First-principles data

Formula	Space group	Case	Functional	K<sub>0</sub> [GPa]
tetragonal intermetallic Cr<sub>3</sub>Pt<sub>12</sub>Al	No. 123	-	r2SCAN	240
tetragonal copper indium tin selenide CuInSnSe<sub>4</sub>	No. 82	-	r2SCAN	33
melilite-type MnSr<sub>2</sub>Ge<sub>2</sub>OS<sub>6</sub>	-	-	r2SCAN	46
hexagonal calcium copper zinc phosphide Ca<sub>2</sub>CuZn<sub>2</sub>P<sub>3</sub>	No. 194	-	r²SCAN+rVV10	79
tetragonal intermetallic ScHfBi	No. 139	no spin	r²SCAN+rVV10	89
In31WTe16S32	Cm	-	r²SCAN+rVV10	20
monoclinic copper zirconium selenide Cu<sub>2</sub>ZrSe<sub>3</sub>	No. 12	-	r2SCAN	52
monoclinic radium tin sulfide Ra<sub>3</sub>Sn<sub>2</sub>S<sub>7</sub>	No. 14	-	r²SCAN+rVV10	33
tetragonal YGeO	No. 129	-	r2SCAN	94
orthorhombic Y<sub>5</sub>Sb<sub>4</sub>Te	No. 71	-	r2SCAN	64
cubic calcium nickel germanide Ca<sub>3</sub>Ni<sub>6</sub>Ge<sub>2</sub>	No. 229	-	r2SCAN	95
orthorhombic intermetallic SrAg<sub>4</sub>Ga<sub>2</sub>	No. 65	-	r²SCAN+rVV10	74